compound	system	functional	remark	vertical ionization potential [eV]	adiabatic IP [eV]	vertical EA [eV]
gaseous NbO(NH2)	name: amidooxoniobium	PBE0-D3(BJ)//ωB97X-D3(BJ)	not checked against measurements	7.12	6.87	0.78